Calculated properties

Formula	Space group	System	Theory	Remark	Top optical phonon [cm⁻¹]
LiCdInSe3	Cm	+2.4% biaxial strain in the (001) plane, other dimensions held	r²SCAN	without LO-TO splitting	330